Computed values

We ran the study of a defect (r2SCAN, against HSE06's band edges) on an O vacancy defect (v<sub>O</sub>) in orthorhombic LiDyO<sub>2</sub> (Pnma) and found that its energy to form one oxygen vacancy in the most reducing (O-poor) limit, with the Fermi level at the centre of the band gap is 0.05 eV.
We ran the study of a defect (r2SCAN, against HSE06's band edges, with one trapped carrier's self-interaction removed) on an O vacancy defect (v<sub>O</sub>) in monoclinic YTa<sub>3</sub>O<sub>9</sub> (P2<sub>1</sub>/m) and found that its energy to form one oxygen vacancy in the most reducing (O-poor) limit, with the Fermi level at the centre of the band gap is -2.17 eV.